First-principles data

reaction Ru(CH2CHCHCH2)(PhEt)* → Ru(CH2CHCHCH2)* + PhEt* on Ru(10-15) precovered with 5.9 CO per nm², 1.69 nm² cell, PhEt: ethylbenzene / rev-vdW-DF2 (remark: this method missed its lab check on clean surfaces' barriers; any barrier to entering the layer is left out; the saddle is mainly another motion than the bond's breaking) / apparent activation energy relative to the gas-phase reactant -3.95 eV
reaction MoCp2Cl2* → Mo(cyclo[CCHCHCHCH])CpCl2* + H* on Mo(110) precovered with 9.1 CO per nm², 1.75 nm² cell / RPBE//rev-vdW-DF2 (remark: any barrier to entering the layer is left out) / apparent activation energy relative to the gas-phase reactant 2.33 eV